Q: What does r2SCAN+U, scaled to measurement give for lithium indium tungstate (space group C2/c)?
A: The r2SCAN+U photon energy of the ²E_g → ⁴A_2g line of tetravalent manganese is 1.83 eV.

Q: What does r2SCAN+U, scaled to measurement give for RbTaO3 (space group Pm-3m)?
A: The r2SCAN+U photon energy of the ²E_g → ⁴A_2g line of tetravalent manganese is 1.73 eV.

Q: What does r2SCAN+U, scaled to measurement give for RbTa(AsO4)2 (space group P-3)?
A: The r2SCAN+U photon energy of the ²E_g → ⁴A_2g line of tetravalent manganese is 1.80 eV.

Q: What does r2SCAN+U, scaled to measurement give for ilmenite sodium niobium oxide?
A: The r2SCAN+U photon energy of the ²E_g → ⁴A_2g line of tetravalent manganese is 1.84 eV.

Task: estimate the r2SCAN+U, scaled to measurement result for Sc2TiO5 (space group C2/m).
Answer: r2SCAN+U photon energy of the ²E_g → ⁴A_2g line of tetravalent manganese 1.81 eV

Q: What does r2SCAN+U, scaled to measurement give for MgInAlO4 (magnesium indium aluminum oxide) (space group Imma)?
A: The r2SCAN+U photon energy of the ²E_g → ⁴A_2g line of tetravalent manganese is 1.88 eV.

Task: estimate the r2SCAN+U, scaled to measurement result for lithium orthoniobate (space group P2/c).
Answer: r2SCAN+U photon energy of the ²E_g → ⁴A_2g line of tetravalent manganese 1.75 eV

Q: What does r2SCAN+U, scaled to measurement give for Mg2InNbO6 (magnesium indium niobium oxide) (space group R3) (ion: Mn4+)?
A: The r2SCAN+U photon energy of the ²E_g → ⁴A_2g line of tetravalent manganese is 1.85 eV.

Q: What does r2SCAN+U, scaled to measurement give for AlSnTaO6 (aluminum tin tantalum oxide) (space group P42nm) (ion: Mn4+)?
A: The r2SCAN+U photon energy of the ²E_g → ⁴A_2g line of tetravalent manganese is 1.83 eV.